DFT results

Ba2BiTaO6 (space group R-3), Ga substituting for Bi, 1 in 4 by HSE06 → lattice parameter a 6.012 Å, lattice parameter c 14.66 Å, average distance from the impurity site to the 6 nearest atoms 2.210 Å, per-atom volume change ΔV/V0 -2.551 %
rocksaline MgMoN2, chromium at the molybdenum position, 12.5% Cr doping by r²SCAN → lattice parameter a 2.896 Å, lattice parameter c 10.49 Å, average distance from the impurity site to the 6 nearest atoms 2.074 Å, per-atom volume change ΔV/V0 -1.254 %
Pb3CdSSe3 (space group P1) by r²SCAN → lattice parameter a 4.255 Å, lattice parameter b 7.334 Å, lattice parameter c 7.385 Å
Cs2BaCd2Se4 (space group C2/m), sulfur at the selenium position (3-fold site), 1 out of 12 by HSE06 → lattice parameter a 17.45 Å, lattice parameter b 4.532 Å, lattice parameter c 8.745 Å, average distance from the impurity site to the 3 nearest atoms 2.642 Å, per-atom volume change ΔV/V0 -0.605 %
CdSnPSb (space group Cc), silver at the cadmium position, 10% Ag doping by r²SCAN → lattice parameter a 8.836 Å, lattice parameter b 8.831 Å, lattice parameter c 7.425 Å, average distance from the impurity site to the 4 nearest atoms 2.617 Å, per-atom volume change ΔV/V0 -0.698 %
V2MoMn (space group Fm-3m), titanium at the vanadium position, 25% Ti doping by r²SCAN → lattice parameter a 5.969 Å, average distance from the impurity site to the 8 nearest atoms 2.600 Å, per-atom volume change ΔV/V0 2.492 %
Ba2Pd4CuSn3 (space group P-4m2), strontium at the barium position, 1 out of 8 by r²SCAN → lattice parameter a 4.644 Å, lattice parameter c 10.82 Å, average distance from the impurity site to the 18 nearest atoms 3.592 Å, per-atom volume change ΔV/V0 -0.709 %
Co2Mn3O8 (space group C2/m) by HSE06 → lattice parameter a 9.655 Å, lattice parameter b 5.690 Å, lattice parameter c 4.864 Å
ordered Sn0.25Ge0.75O2 (space group Pmmm), nitrogen at the oxygen position (site 3 of 4), 1 out of 32 by r²SCAN → lattice parameter a 2.962 Å, lattice parameter b 6.369 Å, lattice parameter c 6.411 Å, average distance from the impurity site to the 3 nearest atoms 1.976 Å, per-atom volume change ΔV/V0 0.518 %
La5PtZn4 (space group P4/mmm) by r²SCAN → lattice parameter a 3.740 Å, lattice parameter c 18.64 Å, ρ_calc 7.332 g/cm^3, average distance from each atom to its closest neighbor 3.208 Å, closest atom–atom distance 3.163 Å
Ag2PbSnCl6 (space group R3), Zn substituting for Ag (site 2 of 2), 25% Zn by PBEsol → lattice parameter a 6.965 Å, lattice parameter c 19.00 Å, average distance from the impurity site to the 6 nearest atoms 2.588 Å, per-atom volume change ΔV/V0 -0.290 %
U2Co2Al (space group P4/mbm), iron at the cobalt position, 1 out of 12 by r²SCAN → lattice parameter a 7.053 Å, lattice parameter c 3.347 Å, average distance from the impurity site to the 9 nearest atoms 2.694 Å, per-atom volume change ΔV/V0 -0.192 %
Co8Pd (space group I4/mmm), nickel at the cobalt position (next to 10 Co and 2 Pd), 1 out of 24 by PBEsol → lattice parameter a 7.475 Å, lattice parameter c 3.524 Å, average distance from the impurity site to the 12 nearest atoms 2.504 Å, per-atom volume change ΔV/V0 -0.045 %
Zr2PdNi3In2 (space group P-4m2), titanium at the zirconium position, 1 out of 8 by r²SCAN → lattice parameter a 4.462 Å, lattice parameter c 6.382 Å, average distance from the impurity site to the 14 nearest atoms 2.864 Å, per-atom volume change ΔV/V0 -1.056 %
ordered ScTe0.5Se0.5 (space group P6_3/mmc), chlorine at the tellurium position, 1 out of 8 by r²SCAN → lattice parameter a 3.950 Å, lattice parameter c 13.25 Å, average distance from the impurity site to the 6 nearest atoms 3.004 Å, per-atom volume change ΔV/V0 -0.839 %
TiMnIrSn (space group F-43m) by r²SCAN → lattice parameter a 6.195 Å